Relaxed structures from a DFT study of these cases:
- an O vacancy with added H near the interface of Hf0.5Zr0.5O2/SiO2 on Si(001)
- an O vacancy near the interface of Hf0.5Zr0.5O2/SiO2 on Si(001)

They can include metastable forms and reference structures, such as a clean host or a free molecule. Learned potentials proposed many of the starting structures, and made any amorphous part.

A periodic cell (H5Hf17O129Si122Zr16, charge -1), relaxed in HSE06:
289
Lattice="10.8885 0 0 0 10.8885 0 1.0861 -0.355 38.0228" pbc="T T T"
O 2.905 2.711 0.207
Si 4.074 3.846 0.3
O 8.368 8.1 0.256
Si 9.508 9.256 0.267
Si 2.049 7.043 0.364
Si 4.156 9.379 0.441
Si 1.639 1.719 0.451
Si 7.242 6.965 0.521
Si 7.551 1.794 0.586
Si 9.23 3.569 0.641
Si 0.3 8.147 1.549
Si 2.885 0.046 1.64
Si 8.542 0.016 1.722
Si 5.727 2.788 1.677
Si 3.076 5.464 1.724
Si 8.361 5.382 1.823
Si 5.688 8.196 1.773
Si 0.155 2.761 1.886
Si 4.335 1.377 2.996
Si 9.849 6.795 3.01
Si 1.589 9.524 3.016
Si 1.624 4.16 3.089
Si 4.396 6.797 3.143
Si 7.1 9.574 3.066
Si 9.839 1.287 3.212
Si 6.985 4.103 3.184
Si 5.702 0.034 4.401
Si 2.999 2.744 4.394
Si 2.98 8.191 4.402
Si 8.477 8.17 4.386
Si 8.416 2.708 4.458
Si 0.284 5.496 4.457
Si 0.326 10.837 4.51
Si 5.709 5.473 4.554
Si 1.681 1.374 5.804
Si 7.054 1.367 5.804
Si 4.325 4.084 5.823
Si 9.808 4.094 5.79
Si 1.643 6.85 5.801
Si 7.132 6.84 5.821
Si 4.361 9.547 5.777
Si 9.812 9.5 5.816
Si 8.447 0.007 7.13
Si 0.295 2.736 7.147
Si 3.035 0.026 7.175
Si 5.719 2.74 7.161
Si 2.991 5.482 7.152
Si 8.475 5.457 7.181
Si 0.292 8.168 7.185
Si 5.745 8.203 7.154
Si 4.398 1.389 8.544
Si 9.805 1.369 8.496
Si 1.645 4.125 8.506
Si 7.091 4.088 8.522
Si 4.383 6.818 8.508
Si 1.665 9.536 8.522
Si 7.119 9.556 8.52
Si 9.834 6.814 8.555
Si 11.154 -0.009 9.847
Si 5.794 0.043 9.881
Si 8.449 2.719 9.882
Si 3.043 2.804 9.853
Si 0.302 5.451 9.906
Si 5.747 5.465 9.877
Si 3.052 8.188 9.883
Si 8.469 8.193 9.894
Si 1.649 1.404 11.091
Si 9.785 4.101 11.233
Si 1.681 6.825 11.241
Si 7.1 6.831 11.238
Si 4.474 9.546 11.212
Si 7.131 1.366 11.314
Si 4.414 4.128 11.283
Si 9.815 9.547 11.289
Si 3.078 0.106 12.383
Si 11.161 2.675 12.479
Si 3.074 5.535 12.631
Si 8.444 5.489 12.611
Si 11.211 8.176 12.607
Si 8.447 -0.032 12.725
Si 5.788 2.766 12.662
Si 5.826 8.209 12.652
Si 1.791 9.624 13.725
Si 1.655 4.048 13.753
Si 4.402 1.326 13.9
Si 9.87 1.347 13.976
Si 9.844 6.821 13.992
Si 4.389 6.956 14.043
Si 7.109 4.155 14.058
Si 7.179 9.465 14.208
Si 0.666 0.179 15.145
Si 2.754 2.492 15.075
Si 11.048 5.173 15.11
Si 3.471 8.857 15.164
Si 5.273 10.448 15.195
Si 8.798 2.995 15.251
Si 5.946 5.804 15.35
O 1.676 1.379 15.585
Si 8.399 7.813 15.613
O 9.943 4.089 15.712
O 7.166 6.772 15.843
H 0.926 5.803 16.203
O 3.217 3.234 16.438
O 11.325 10.21 16.52
H 5.486 -0.009 16.605
O 8.2 2.296 16.595
O 5.112 5.447 16.701
O 2.798 8.865 16.672
O 9.08 7.982 17.11
Si 1.47 9.364 17.472
O 0.704 8.021 17.899
Si 2.727 3.313 17.976
O 6.705 3.912 17.977
Si 7.899 2.835 18.1
O 1.221 3.971 18.057
O 10.203 5.82 18.142
Si 5.376 4.812 18.164
Si 10.131 7.442 18.269
O 2.631 1.856 18.614
O 9.355 3.406 18.617
O 3.961 4.143 18.651
Si 10.659 4.375 18.687
O 1.903 10.245 18.743
O 7.248 1.687 18.99
O 5.794 5.903 19.274
Si 1.949 0.751 19.581
O 9.859 7.84 19.809
O 11.322 1.224 19.928
O 6.42 10.199 19.881
Si 7.301 0.641 20.236
O 8.904 0.372 20.336
O 10.985 4.448 20.304
H 0.962 4.766 20.594
Si 6.342 5.685 20.796
O 2.811 0.617 20.907
O 7.766 4.969 20.95
Si 10.156 1.087 21.041
Hf 5.628 9.129 21.329
O 6.479 7.21 21.381
Si 10.214 7.284 21.38
O 5.199 4.803 21.547
O 6.752 1.223 21.62
O 2.756 5.842 21.605
O 3.769 8.271 21.598
O 1.016 7.846 21.792
O 9.866 2.474 21.867
Zr 9.48 4.711 22.022
O 2.966 3.261 22.178
Si 3.744 4.66 22.197
Si 2.561 7.364 22.181
O 10.589 0.189 22.317
O 9.547 8.422 22.397
O 4.727 10.489 22.634
O 7.051 9.462 22.672
Hf 3.071 1.072 22.812
O 11.265 4.907 23.134
Zr 7.588 7.47 23.283
O 2.175 10.01 23.3
Zr 11.157 9.381 23.398
Hf 6.466 0.585 23.527
O 1.397 1.938 23.502
O 4.838 1.93 23.709
O 3.735 4.908 23.825
O 2.772 7.465 23.824
Hf 10.227 1.767 23.871
O 8.2 1.66 23.961
O 6.814 5.287 23.992
O 5.496 7.641 24.011
O 9.099 4.086 24.087
Hf 1.783 3.893 24.181
Zr 4.048 9.207 24.16
O 11.18 7.804 24.733
O 10.514 -0.101 24.811
Zr 10.136 5.897 24.789
Zr 7.405 3.471 24.982
Hf 5.167 5.901 25.022
O 8.518 7.483 24.986
O 5.875 10.077 25.025
O 3.426 0.325 25.099
O 11.032 3.026 25.316
O 1.188 5.454 25.503
O 6.504 1.552 25.615
Zr 4.47 2.134 25.745
O 2.671 3.019 25.864
O 5.499 3.971 25.855
Hf 1.93 7.281 25.967
O 3.457 8.737 26.048
O 3.641 6.07 26.441
O 6.547 6.315 26.543
O 8.501 9.76 26.607
O 9.583 5.977 26.732
Hf 10.388 10.49 26.85
Zr 6.659 10.633 26.797
O 7.846 3.684 26.938
O 1.078 9.127 26.919
O 1.361 0.794 27.009
Hf 8.166 7.586 26.976
Zr 2.882 10.45 26.962
O 9.851 1.511 27.12
Hf 0.856 2.733 27.174
O 4.614 0.78 27.389
O 6.42 8.791 27.695
Zr 6.43 4.874 27.973
O 1.753 6.865 28.051
O 9.826 7.897 28.197
O 7.178 1.101 28.273
O 2.193 3.759 28.343
O 10.301 3.906 28.284
Hf 8.767 2.505 28.441
Zr 3.242 5.514 28.434
O 4.861 3.576 28.459
O 7.915 6.103 28.732
Hf 9.862 5.839 28.852
O 5.064 6.378 28.923
O 2.676 9.648 28.934
O 10.512 10.34 28.948
Zr 11.607 8.509 29.029
Zr 5.524 1.824 29.276
O 0.85 1.887 29.504
O 7.219 3.448 29.507
Hf 5.663 8.299 29.49
O 5.283 10.435 29.752
O 3.642 1.475 29.973
Hf 2.32 2.994 30.245
O 11.019 6.927 30.215
O 9.168 1.86 30.347
O 2.816 5.112 30.386
O 7.28 8.212 30.486
Hf 3.47 10.329 30.592
Zr 10.814 0.502 30.655
O 9.506 4.624 30.875
O 4.316 8.458 31.006
O 11.76 9.359 30.955
O 5.806 2.454 31.347
Zr 7.87 3.228 31.479
O 1.915 0.822 31.729
O 1.045 3.69 31.747
Si 7.67 8.432 32.029
O 3.502 3.409 32.109
Si 10.562 4.482 32.074
O 7.056 4.934 32.206
Hf 11.128 7.855 32.197
O 9.138 7.888 32.274
O 9.851 0.124 32.398
O 2.364 7.222 32.367
O 7.433 9.979 32.419
Zr 2.491 5.198 32.501
Si 4.79 2.601 32.608
O 11.199 5.814 32.709
O 7.789 1.732 32.771
O 3.204 9.847 32.825
O 6.495 7.614 32.891
Si 8.382 0.263 33.035
Hf 4.037 7.964 33.047
Si 2.715 0.474 33.108
O 4.202 1.157 33.054
O 4.728 5.972 33.059
O 9.808 3.576 33.22
Si 6.371 5.961 33.208
O 5.398 3.32 33.949
O 11.177 8.69 34.018
O 1.908 0.779 34.446
O 2.427 5.223 34.485
O 7.185 5.85 34.629
O 8.241 0.069 34.663
Si 10.003 3.436 34.861
O 3.405 7.639 34.924
O 11.52 2.885 35.248
O 8.819 2.498 35.401
O 9.626 4.9 35.427
O 9.263 7.457 35.371
Si 10.763 8.124 35.45
O 3.486 2.538 35.483
Si 5.109 2.8 35.472
Si 2.445 6.463 35.514
O 6.21 1.591 35.638
Si 1.963 1.944 35.572
Si 8.484 6.057 35.586
Si 7.817 1.25 35.671
O 11.829 6.976 35.847
O 5.449 3.803 36.723
O 10.824 9.212 36.698
O 1.901 1.248 37.044
O 2.896 5.907 36.987
O 7.877 6.009 37.099
O 8.155 0.794 37.182
H 10.809 3.653 37.346
H 5.895 9.598 37.259
O 4.166 7.889 37.993

A periodic cell (H4Hf17O129Si122Zr16, charge +2), relaxed in r2SCAN:
288
Lattice="10.8885 0 0 0 10.8885 0 1.0861 -0.355 38.0228" pbc="T T T"
O 2.844 2.757 0.164
O 8.308 8.127 0.181
Si 4.032 3.872 0.339
Si 9.446 9.289 0.298
Si 1.997 7.078 0.436
Si 4.088 9.412 0.438
Si 1.593 1.76 0.502
Si 7.177 7.007 0.528
Si 7.498 1.808 0.623
Si 9.168 3.595 0.641
Si 0.232 8.182 1.58
Si 2.83 0.075 1.655
Si 5.67 2.806 1.699
Si 8.487 0.043 1.759
Si 8.298 5.417 1.812
Si 3.034 5.494 1.762
Si 5.624 8.239 1.772
Si 0.094 2.81 1.904
Si 4.267 1.408 3.017
Si 9.772 6.827 3.023
Si 1.524 9.565 3.034
Si 1.558 4.202 3.112
Si 7.027 9.608 3.082
Si 9.783 1.329 3.234
Si 6.926 4.142 3.188
Si 4.345 6.843 3.163
Si 5.631 0.068 4.419
Si 2.927 2.779 4.408
Si 2.912 8.229 4.416
Si 8.4 8.204 4.397
Si 0.262 -0.01 4.528
Si 8.348 2.748 4.471
Si 0.211 5.539 4.471
Si 5.651 5.509 4.564
Si 1.609 1.417 5.82
Si 6.979 1.41 5.812
Si 4.252 4.126 5.826
Si 9.734 4.137 5.802
Si 1.566 6.895 5.811
Si 7.06 6.88 5.835
Si 9.733 9.541 5.819
Si 4.283 9.586 5.792
Si 8.367 0.048 7.134
Si 2.956 0.067 7.187
Si 0.218 2.78 7.156
Si 5.636 2.779 7.165
Si 2.915 5.523 7.153
Si 8.399 5.5 7.19
Si 0.208 8.213 7.189
Si 5.665 8.239 7.161
Si 9.719 1.416 8.495
Si 6.999 4.136 8.517
Si 1.571 4.168 8.508
Si 4.294 6.863 8.513
Si 1.569 9.587 8.524
Si 7.033 9.601 8.52
Si 4.317 1.429 8.552
Si 9.751 6.863 8.562
Si 11.062 0.045 9.853
Si 5.705 0.077 9.889
Si 2.959 2.841 9.859
Si 8.351 2.765 9.866
Si 5.651 5.502 9.878
Si 11.117 5.501 9.899
Si 2.955 8.241 9.875
Si 8.376 8.242 9.894
Si 1.561 1.45 11.103
Si 9.698 4.145 11.196
Si 1.596 6.882 11.237
Si 6.996 6.879 11.226
Si 4.361 9.594 11.216
Si 7.034 1.419 11.303
Si 4.325 4.16 11.291
Si 9.708 9.609 11.286
Si 2.989 0.165 12.413
Si 11.053 2.728 12.462
Si 8.367 5.536 12.56
Si 2.979 5.573 12.621
Si 5.686 8.229 12.642
Si 11.117 8.246 12.584
Si 8.335 0.038 12.722
Si 5.692 2.79 12.676
Si 1.519 4.129 13.727
Si 1.691 9.672 13.733
Si 9.725 6.903 13.935
Si 4.287 1.392 13.964
Si 9.78 1.405 13.978
Si 7.064 4.191 14.006
Si 4.292 6.941 14.073
Si 6.984 9.557 14.153
Si 0.587 0.26 15.143
Si 2.616 2.607 15.071
Si 10.939 5.294 15.087
Si 8.752 3.085 15.237
Si 3.298 8.795 15.185
Si 5.924 5.793 15.32
Si 5.081 10.456 15.259
Si 8.22 7.944 15.443
O 1.581 1.467 15.633
O 9.862 4.201 15.753
O 7.078 6.838 15.841
H 0.814 5.953 16.174
O 3.004 3.452 16.419
O 11.234 10.309 16.544
O 8.164 2.404 16.619
O 2.468 8.592 16.627
H 5.358 -0.029 16.671
O 5.27 5.231 16.711
O 8.919 8.304 16.913
Si 1.347 9.412 17.458
Si 2.532 3.558 17.946
Si 7.958 2.856 18.14
O 1.079 4.305 18.101
O 9.939 6.174 18.116
Si 5.331 4.65 18.19
Si 9.765 7.782 18.185
O 6.474 3.486 18.3
O 11.243 8.427 18.285
O 2.156 10.338 18.524
O 2.382 2.093 18.584
O 9.28 3.697 18.617
O 3.826 4.239 18.674
Si 10.52 4.773 18.676
O 7.946 1.549 19.111
O 5.842 5.728 19.293
Si 1.985 0.785 19.385
O 8.975 8.21 19.59
O 11.267 0.907 19.745
O 6.459 10.297 19.882
O 4.038 8.188 20.112
Si 7.464 0.588 20.272
O 10.757 4.962 20.281
O 9.025 10.678 20.628
O 2.83 0.728 20.765
Si 6.302 5.388 20.798
O 7.711 4.619 20.912
Si 10.351 0.824 21.025
Si 8.97 8.966 21.007
Hf 5.584 8.953 21.074
Si 3.162 7.574 21.334
O 3.064 5.952 21.375
O 6.327 6.861 21.516
Zr 9.549 4.306 21.601
O 5.223 4.447 21.589
O 1.723 8.204 21.605
O 7.174 1.276 21.678
O 9.89 2.217 21.689
O 7.593 8.874 21.888
O 10.082 8.605 22.058
Si 3.767 4.744 22.193
O 10.987 0.138 22.328
O 2.877 3.397 22.324
O 5.159 10.499 22.482
Hf 3.204 1.117 22.63
O 4.151 8.092 22.561
O 9.148 6.023 22.696
Zr 0.859 9.198 23.068
O 10.966 4.329 23.244
Zr 7.513 7.126 23.294
O 2.63 10.212 23.418
Hf 6.566 0.959 23.557
O 1.57 1.811 23.579
O 4.824 1.948 23.706
O 3.727 5.161 23.81
Hf 10.45 1.592 23.927
O 8.451 2.322 24.009
O 6.89 5.27 24.015
Hf 1.854 3.779 24.227
Zr 4.559 9.297 24.186
Zr 10.397 6.056 24.343
O 5.817 7.609 24.429
O 0.747 7.771 24.532
O 6.595 10.112 24.632
O 8.836 7.584 24.786
O 10.468 -0.161 24.868
Hf 5.169 5.828 25.181
Zr 7.684 3.778 25.268
O 4.194 0.086 25.418
O 11.086 2.812 25.41
O 1.237 5.415 25.366
O 6.659 1.559 25.623
O 9.141 5.243 25.673
O 3.358 8.529 25.714
O 5.622 3.933 25.782
Zr 4.606 2.156 25.907
O 2.751 2.949 25.863
Hf 1.948 7.123 26.237
O 3.671 5.946 26.522
O 6.712 6.208 26.679
Hf 8.534 7.174 26.731
Zr 6.822 10.577 26.705
O 8.552 9.353 26.901
Hf 10.514 10.317 26.854
O 1.597 0.583 26.968
O 1.235 8.999 27.039
Zr 3.175 10.218 27.018
O 9.98 1.289 27.289
Hf 0.993 2.506 27.281
O 7.793 3.603 27.251
O 10.431 6.979 27.46
O 5.53 9.31 27.537
O 4.604 1.071 27.62
O 7.278 0.962 28.287
O 10.4 3.791 28.251
O 2.084 6.841 28.272
O 2.274 3.633 28.405
Zr 6.62 4.946 28.379
Hf 8.834 2.353 28.544
O 4.977 3.742 28.601
Zr 3.471 5.338 28.621
O 8.318 6.11 28.7
O 5.23 6.458 29.026
O 2.937 9.575 29.01
O 10.566 10.031 28.985
Hf 10.163 5.623 29.063
Zr 1.043 8.467 29.135
Zr 5.595 1.734 29.393
O 0.903 1.731 29.481
Hf 5.544 8.503 29.461
O 7.338 3.362 29.663
O 5.361 10.596 30.013
O 3.672 1.508 30.091
O 11.082 6.987 30.218
O 7.268 8.336 30.288
O 9.261 1.757 30.427
Hf 2.288 2.919 30.372
O 2.778 5.044 30.443
Zr 10.846 0.368 30.712
Hf 3.484 10.406 30.771
O 9.636 4.592 30.893
O 1.122 9.353 31.015
O 4.359 8.518 31.058
O 5.859 2.424 31.441
Zr 7.936 3.161 31.651
O 1.894 0.858 31.799
O 1.059 3.641 31.891
Si 7.689 8.408 31.867
O 3.537 3.392 32.147
O 9.181 7.878 32.059
Si 10.596 4.473 32.189
O 7.062 4.908 32.154
Hf 11.168 7.877 32.291
O 9.888 -0.025 32.43
O 2.398 7.205 32.385
O 7.46 9.916 32.391
Zr 2.556 5.172 32.64
Si 4.813 2.571 32.677
O 6.538 7.553 32.715
O 7.847 1.617 32.825
O 11.207 5.841 32.762
O 3.154 9.839 32.895
Si 8.412 0.137 33.103
O 4.188 1.112 33.051
O 4.729 5.961 33.067
Hf 4.043 7.96 33.122
Si 2.68 0.477 33.209
Si 6.388 5.945 33.17
O 9.721 3.592 33.251
O 5.421 3.304 33.992
O 11.131 8.728 34.041
O 1.85 0.773 34.513
O 2.419 5.211 34.57
O 7.174 5.861 34.584
O 8.229 -0.021 34.715
Si 9.947 3.423 34.936
O 3.385 7.619 34.946
O 11.49 2.907 35.22
O 9.226 7.466 35.315
O 8.767 2.446 35.386
O 3.46 2.537 35.447
O 9.569 4.901 35.446
Si 5.096 2.78 35.532
Si 10.707 8.152 35.497
O 6.171 1.536 35.635
Si 1.927 1.971 35.628
Si 8.438 6.077 35.606
Si 2.407 6.471 35.605
Si 7.779 1.187 35.717
O 11.78 6.987 35.816
O 5.445 3.806 36.738
O 10.787 9.248 36.705
O 1.842 1.289 37.08
O 2.831 5.913 37.054
O 7.796 6.055 37.085
O 8.123 0.759 37.215
H 5.812 9.623 37.239
H 10.735 3.648 37.327
O 4.094 7.916 37.975

A periodic cell (H4Hf17O129Si122Zr16), relaxed in r2SCAN:
288
Lattice="10.8885 0 0 0 10.8885 0 1.0861 -0.355 38.0228" pbc="T T T"
O 2.867 2.738 0.139
O 8.327 8.118 0.196
Si 4.043 3.866 0.283
Si 9.473 9.272 0.259
Si 1.606 1.738 0.41
Si 2.018 7.05 0.369
Si 4.115 9.39 0.408
Si 7.217 6.968 0.49
Si 7.526 1.804 0.555
Si 9.198 3.584 0.592
Si 0.256 8.151 1.535
Si 2.841 0.057 1.605
Si 5.689 2.788 1.642
Si 8.496 0.027 1.707
Si 3.041 5.47 1.72
Si 5.645 8.197 1.732
Si 0.115 2.771 1.846
Si 8.326 5.387 1.793
Si 4.285 1.386 2.967
Si 9.799 6.801 2.993
Si 1.543 9.537 2.991
Si 7.045 9.579 3.037
Si 1.571 4.165 3.067
Si 4.356 6.812 3.126
Si 9.795 1.302 3.188
Si 6.94 4.108 3.153
Si 5.641 0.034 4.376
Si 2.942 2.746 4.37
Si 8.361 2.713 4.438
Si 0.226 5.498 4.438
Si 2.925 8.198 4.383
Si 8.415 8.174 4.361
Si 5.659 5.473 4.529
Si 0.269 10.844 4.487
Si 1.618 1.38 5.784
Si 6.991 1.37 5.78
Si 4.263 4.089 5.799
Si 9.744 4.101 5.774
Si 7.07 6.846 5.8
Si 1.579 6.855 5.781
Si 9.744 9.505 5.79
Si 4.296 9.553 5.76
Si 8.372 0.003 7.111
Si 0.226 2.737 7.13
Si 5.646 2.737 7.139
Si 2.921 5.481 7.132
Si 5.673 8.2 7.134
Si 2.962 0.029 7.159
Si 8.404 5.461 7.162
Si 0.215 8.17 7.162
Si 4.321 1.39 8.53
Si 9.726 1.37 8.473
Si 1.575 4.123 8.492
Si 7.009 4.093 8.496
Si 4.302 6.822 8.49
Si 9.757 6.817 8.54
Si 1.577 9.543 8.499
Si 7.036 9.556 8.505
Si 11.069 -0.001 9.835
Si 8.359 2.716 9.849
Si 2.962 2.795 9.849
Si 5.701 0.033 9.874
Si 11.113 5.45 9.887
Si 5.651 5.454 9.858
Si 2.957 8.195 9.856
Si 8.378 8.188 9.88
Si 1.566 1.4 11.097
Si 9.702 4.083 11.196
Si 1.6 6.83 11.222
Si 6.994 6.821 11.216
Si 4.351 9.551 11.205
Si 7.032 1.378 11.288
Si 4.325 4.12 11.285
Si 9.718 9.555 11.266
Si 2.976 0.109 12.425
Si 11.071 2.676 12.473
Si 2.976 5.53 12.626
Si 8.346 5.455 12.556
Si 5.676 8.18 12.622
Si 11.119 8.184 12.572
Si 8.34 -0.013 12.691
Si 5.687 2.745 12.673
Si 1.537 4.077 13.757
Si 1.678 9.608 13.751
Si 9.72 6.82 13.898
Si 9.779 1.339 13.963
Si 4.281 1.352 13.964
Si 7.04 4.13 14.041
Si 4.281 6.916 14.076
Si 6.99 9.503 14.111
Si 2.62 2.551 15.125
Si 10.922 5.226 15.093
Si 0.565 0.187 15.165
Si 8.737 2.989 15.246
Si 3.31 8.788 15.215
Si 5.111 10.422 15.235
Si 5.887 5.759 15.346
Si 8.223 7.881 15.383
O 1.565 1.401 15.594
O 9.846 4.118 15.72
O 7.069 6.798 15.806
H 0.792 5.897 16.173
O 2.978 3.298 16.523
H 5.408 -0.066 16.641
O 8.19 2.243 16.6
O 11.247 10.287 16.588
O 5.18 5.286 16.737
O 2.545 8.678 16.689
O 8.979 8.267 16.789
Si 1.356 9.406 17.539
O 9.868 6.092 17.996
Si 7.849 2.733 18.103
O 6.349 3.355 18.055
Si 2.457 3.458 18.05
O 0.962 4.151 18.076
Si 9.767 7.709 18.099
Si 5.278 4.57 18.175
O 11.273 8.293 18.194
O 9.114 3.656 18.574
O 3.761 4.238 18.69
Si 10.402 4.696 18.66
O 2.067 10.311 18.677
O 2.364 2.034 18.785
O 7.651 1.456 19.081
O 6.001 5.518 19.275
O 8.93 8.238 19.414
Si 1.937 0.731 19.633
O 11.234 0.872 19.978
O 6.404 10.099 20.109
O 10.698 5.018 20.201
Si 7.319 0.52 20.337
O 8.905 -0.137 20.598
Si 6.343 5.347 20.839
Si 9.098 9.008 20.826
O 2.786 0.627 20.993
Si 10.168 0.959 21.158
O 7.869 5.056 21.331
O 6.169 6.829 21.449
O 10.538 8.968 21.412
O 9.704 2.451 21.488
O 5.344 4.227 21.491
Hf 5.826 8.836 21.572
O 7.009 1.241 21.716
O 3.289 5.785 21.716
O 3.933 8.337 21.797
Zr 9.835 4.494 21.853
O 7.934 8.637 21.911
O 2.94 3.155 22.28
Si 3.947 4.412 22.283
O 1.443 7.577 22.331
Si 2.958 7.202 22.419
O 10.593 0.321 22.572
O 5.124 10.489 22.689
Hf 3.181 1.058 22.894
O 11.38 4.71 23.123
Zr 7.785 6.618 23.084
Zr 11.483 9.195 23.198
O 2.445 9.994 23.385
Hf 6.511 0.911 23.66
O 1.505 1.795 23.728
O 4.907 2.071 23.755
O 6.534 5.164 23.836
O 5.83 7.847 23.809
O 3.884 4.695 23.917
O 8.434 1.906 24.048
O 8.934 4.683 23.957
O 3.352 7.277 24.086
Hf 1.906 3.808 24.243
Hf 10.421 1.469 24.328
Zr 4.335 9.292 24.252
Zr 10.434 6.011 24.656
O 8.646 7.372 24.748
O 11.447 7.859 24.795
Hf 5.112 6.092 24.946
O 6.244 10.185 24.923
O 10.725 10.515 24.928
Zr 7.523 3.65 24.99
O 3.703 0.365 25.176
O 11.065 3.126 25.385
O 1.446 5.492 25.43
O 6.601 1.702 25.654
O 5.639 4.138 25.894
Zr 4.623 2.315 26.03
O 2.731 2.989 25.974
Hf 2.137 7.301 26.05
O 3.716 8.755 26.143
O 6.654 6.373 26.365
O 3.805 6.051 26.531
O 8.604 9.691 26.538
O 9.793 6.04 26.625
Hf 8.327 7.55 26.756
Zr 6.802 10.607 26.822
O 8.023 3.756 26.917
Hf 10.492 10.319 26.942
O 1.441 0.765 26.984
O 9.904 1.421 26.983
O 1.299 9.103 26.999
Zr 3.017 10.47 27.01
Hf 0.974 2.708 27.251
O 4.797 0.732 27.465
O 6.485 8.793 27.658
Zr 6.497 4.893 27.843
O 1.867 6.829 28.109
O 9.996 7.991 28.075
O 4.999 3.357 28.166
O 10.41 3.913 28.246
O 7.365 1.053 28.267
Hf 8.888 2.486 28.396
O 2.319 3.737 28.396
Zr 3.33 5.496 28.51
O 8.033 6.154 28.549
Hf 9.966 5.873 28.753
O 5.221 6.302 28.925
O 2.798 9.674 29.001
O 10.61 10.356 29.001
Zr 0.842 8.509 29.101
Zr 5.681 1.763 29.292
O 0.932 1.881 29.435
O 7.295 3.434 29.428
Hf 5.794 8.249 29.468
O 5.475 10.44 29.806
O 3.76 1.471 29.955
O 11.056 6.922 30.193
O 9.274 1.892 30.312
Hf 2.394 2.935 30.297
O 2.99 5.046 30.439
O 7.397 8.132 30.47
Hf 3.657 10.338 30.621
Zr 10.9 0.518 30.704
O 9.544 4.675 30.79
O 4.43 8.421 30.971
O 0.897 9.359 31.018
O 5.825 2.56 31.309
Zr 7.925 3.269 31.442
O 2.003 0.863 31.695
O 1.053 3.691 31.693
Si 10.577 4.505 32.008
Si 7.716 8.403 32.029
O 7.095 4.973 32.145
O 3.477 3.332 32.199
Hf 11.161 7.854 32.242
O 2.403 7.207 32.333
O 9.176 7.855 32.322
O 7.476 9.964 32.349
O 9.881 0.151 32.409
Zr 2.516 5.172 32.541
Si 4.847 2.604 32.611
O 7.774 1.72 32.679
O 11.226 5.804 32.703
O 3.256 9.835 32.781
O 6.508 7.614 32.877
Si 8.383 0.266 32.999
O 4.32 1.105 32.994
O 4.748 5.943 33.046
Hf 4.075 7.939 33.037
Si 2.799 0.476 33.083
O 9.776 3.586 33.124
Si 6.395 5.953 33.187
O 5.456 3.337 33.936
O 11.217 8.718 34.024
O 1.968 0.772 34.401
O 2.438 5.212 34.507
O 8.203 0.074 34.617
O 7.206 5.832 34.597
Si 9.994 3.435 34.782
O 3.42 7.625 34.899
O 11.518 2.874 35.132
O 8.797 2.508 35.311
O 9.657 4.907 35.348
O 9.275 7.465 35.333
O 3.492 2.566 35.413
Si 1.97 1.96 35.517
Si 5.117 2.828 35.464
Si 2.452 6.466 35.53
Si 10.768 8.143 35.454
Si 7.805 1.258 35.639
O 6.197 1.601 35.631
Si 8.508 6.054 35.555
O 11.834 6.987 35.835
O 5.441 3.842 36.703
O 10.816 9.237 36.686
O 1.877 1.28 36.987
O 2.89 5.894 36.99
O 8.176 0.796 37.133
O 7.894 5.985 37.059
H 5.85 9.607 37.221
H 10.77 3.654 37.286
O 4.117 7.901 37.956
